Calculated properties

## lanthanum cobalt nickel nitride (La2CoNiN) [P4/mmm]
r2SCAN+rVV10 results
density of states within about 0.4 eV of the Fermi level: 0.608 states/eV per atom